Calculated properties

Calculations on Ir substituting for In (site 2 of 2) in γ-InSe (R3m) (1 in 14) with HSE12 yield a computed widest gap near the Fermi level of 1.260 eV, a computed gap between filled and empty levels of 1.260 eV, a net spin moment of the cell of 2 μB and a largest spin moment on one atom of 1.055 μB. Measurements on undoped InSe (γ, R3m) find a band gap of 1.29 eV.